Calculated properties

Nb$_{2}$W$_{6}$Mo$_{3}$ in No. 12; PET-MAD-S 1.6 (machine-learned potential); formation enthalpy -0.02 eV atom⁻¹
Ga$_{5}$SbAs$_{2}$Se$_{3}$ in No. 25; PET-OMAD-S (machine-learned potential); formation enthalpy -0.37 eV atom⁻¹
Nb4Co3RuAl2 in C2; HSE06; formation enthalpy -0.10 eV atom⁻¹
Y$_{4}$RuNi$_{3}$ in No. 123; r2SCAN-L (remark: doubtful: it includes the strain energy of another functional's geometry); formation enthalpy -0.38 eV atom⁻¹
La$_{6}$IrTe$_{2}$ in No. 189; r2SCAN; formation enthalpy -1.03 eV atom⁻¹
FeNb$_{2}$O$_{6}$ in No. 12; r2SCAN; formation enthalpy -2.59 eV atom⁻¹
RbAg$_{3}$Te$_{2}$ in No. 12; rev-vdW-DF2 (remark: doubtful: it includes the strain energy of another functional's geometry); formation enthalpy -0.34 eV atom⁻¹
PdSe$_{2}$ in No. 205; r2SCAN; formation enthalpy -0.29 eV atom⁻¹
Sc4In3AlN8 in R3m; r2SCAN; formation enthalpy -1.19 eV atom⁻¹
Hf$_{4}$InC$_{2}$As in No. 187; PET-MAD-S 1.6 (machine-learned potential); formation enthalpy -1.00 eV atom⁻¹
HfZrTiNi$_{4}$As$_{4}$ in No. 6; PBEsol; formation enthalpy -0.81 eV atom⁻¹
α-cristobalite GeO$_{2}$; LDA (remark: doubtful: it includes the strain energy of another functional's geometry); formation enthalpy -1.88 eV atom⁻¹ [measured: GeO2 (phase not stated): formation enthalpy = -538 kJ/mol (298 K)]